Formula; System; Method; Remark; Result
RhCl3* on Al/Rh-terminated RhAl(110) precovered with 5.9 Cl*/nm²; 1.01 nm² of surface per periodic cell; rev-vdW-DF2; an adsorbed state may be short-lived; "nearest surface Al distance from adsorbate Rh 2.41 Å; nearest-neighbour distance from adsorbate Rh to surface Rh 2.83 Å; nearest surface Rh distance from adsorbate Cl 2.44 Å; nearest surface Al distance from adsorbate Cl 2.68 Å; longest rhodium-chlorine bond length in the adsorbate 2.47 Å"
Rh(hfac)(CO)2 adsorbed on Rh(111) precovered with 11.4 Al per nm²; 1.57 nm² cell, hfac: hexafluoroacetylacetonate; rev-vdW-DF2; "the surface itself rearranges; it may split as it lands; the layer has a lower arrangement that the search missed; the search may have missed a lower arrangement of the layer"; "nearest surface Al distance from adsorbate Rh 2.54 Å; nearest surface Al distance from adsorbate O 1.86 Å; longest rhodium-carbon bond length in the adsorbate 2.32 Å; longest carbon-oxygen bond length in the adsorbate 1.47 Å; d_max(C-C) within the adsorbate 1.52 Å; longest carbon-fluorine bond length in the adsorbate 1.37 Å"